- rhombohedral Ti4CaO8 (R-3m), N substitutional on O (site 2 of 2), dopant: N, 12.5%: AM05+U density of states within about 0.4 eV of the Fermi level 0.369 states/eV per atom
- rhombohedral Pb2CGe(11-20) (R3m), film thickness 4.0 Å: DFT-r2SCAN surface energy 0.46 J/m2
- orthorhombic Sc3Li5 (Cmmm): DFT-HSE06 volume 21.4 Å³/atom
- cubic hafnium dodecaboride(001) (Fm-3m), film thickness 3.7 Å: DFT-r2SCAN work function 6.08 eV
- monoclinic Li3NaCs2As2 (Pm), Sr substitutional on Na, substituted fraction x = 1/4: DFT-r2SCAN substitution energy 0.16 eV
- imiterite (HgAg2S2), (010) surface plane, film thickness 3.9 Å: DFT-HSE06 ionization energy 5.83 eV
- cubic InNiRhMg(110) (F-43m), film thickness 8.8 Å: DFT-r2SCAN work function 4.38 eV
- hexagonal Rh6B2Sn3Bi2 (P-62m): DFT-HSE06 density of states within about 0.4 eV of the Fermi level 0.332 states/eV per atom